Computed values

Within HSE, Ge2N2S (Cmc21) is found to have a calculated Eg^dir of 4.00 eV, a crystal density of 4.31 g/cc and a ΔE vs. competing phases of 50 meV/atom.
Cs2AuTlGe4 (Pmmn) was studied in HSE, where its calculated Eg^dir equals 0.60 eV.
AlSeCl (Pmn21) was studied in HSE, where its calculated Eg^dir equals 4.76 eV.
Within r²SCANh, Pd₂ClF₃ (Pmn2₁, orthorhombic) is found to have a calculated Eg^dir of 2.19 eV and a crystal density of 5.47 g/cc.
Within HSE, CaTa₂O₆ (P3̄1m, trigonal) is found to have a calculated Eg^dir of 5.87 eV.
BaBOF₃ (P2₁, monoclinic) was studied in GGA-PBE, where its calculated Eg^dir equals 5.21 eV.
beta-YF3-type GdF₃ was studied in r²SCAN, where its calculated Eg^dir equals 6.45 eV. Measurements on GdF3 (Pnma) find a band gap of 11.0 eV (film).
Rb₂CuVS₄ (Fddd, orthorhombic) was studied in HSE, where its calculated Eg^dir equals 2.25 eV.
CsScI₃ (P6₃/mmc, hexagonal) was studied in HSE, where its calculated Eg^dir equals 1.60 eV.
Within r²SCANh, Li5TlO4 (I-42m) is found to have a calculated Eg^dir of 3.18 eV, a crystal density of 4.85 g/cc and a ΔE vs. competing phases of 64 meV/atom.
Within HSE, Zn₄TlAs₃ (P4/mmm, tetragonal) is found to have a calculated Eg^dir of 0.81 eV.
Within HSE, Ca₂MgSi₂O₇ (P1̄, triclinic) is found to have a calculated Eg^dir of 6.79 eV and a crystal density of 3.15 g/cc. Experiment gives Ca2MgSi2O7 (akermanite, P-421m) a density of 2.94 g/cm³ (mineral specific gravity).